At the PBE level, Mn₆IrPd in P6̄m2 (remark: doubtful) shows a calculated band gap of 0.00 eV.
At the PET-OMat-S (machine-learned potential) level, Zr₂WMo₃N₆ in P3m1 shows a cell volume per atom of 10.8 A^3/atom.
At the PBEsol level, MgCd₂ZnS₄ in Pm ((001) in-plane biaxial strain of +2.4%) shows a longest Cd bond length in the first coordination shell of 2.548 Å and a lattice strain Δd/d0 of the (001) planes of -2.494 %.
At the LAK level, InAl2N3 in Cc (-0.75% biaxial strain in the (010) plane) shows a mh* (harmonic average over directions) of 0.913 mₑ.
At the rVV10 level, α-SnS ((100) in-plane biaxial strain of +2.4%) shows a lowest zone-centre optic mode frequency (negative when imaginary) of 39.17 1/cm.
At the r2SCAN level, TaTiSi2 in R-3m (remark: doubtful: it includes the strain energy of another functional's geometry) shows a heat of formation of -0.28 eV per atom.
At the r2SCAN level, ZrTiMo2Si4 in Pmm2 (+2% uniaxial strain along [001], other dimensions held) shows a calculated band gap of 0.00 eV.
At the PBE+D3(BJ) level, MgCd₂HgS₄ in P1 (P1 ordering, 67% unlike pairs) (remark: doubtful: it includes the strain energy of another functional's geometry) shows a heat of formation of -0.79 eV per atom.